Computed values

bare monoclinic ZrO2(-111), surface Zr atom (bonded to 6 O and H; 1.4 Å below the adsorbate-free surface's top heavy atom) beside intact adsorbed SiHMe3, coverage 0.75 per nm² by PBEsol ΔSCF on r2SCAN+rVV10 geometries (remark: its lab check passed, but had no case like this; at best metastable, as a reacted form is lower; less sure for a transition metal in a compound) => zirconium 3d5/2 core-electron binding energy shift (ΔCEBE) from the same level in the substrate -0.02 eV